r2SCAN+rVV10 run on AlN (amorphous), reaction Al-N + H2S → Al-SH + H-N of one molecule with one Al-N bond, at one 1.84 Å bond picked for a low transition state, with the attacked Al bonded to 4 N, and the leaving N to 4 Al at angles of 87°, 119° and 125° to the bond, at the transition state (remark: a learned potential made the glass; other bonds change too; the attacked bond doesn't fully break) finished: net charge on the attacked Al by Bader partitioning = 2.41 e, AIM charge on the departing nitrogen atom = -2.26 e, partial charge (Bader) on the molecule's S = -0.46 e, AIM charge on the hydrogen atom being transferred = 0.09 e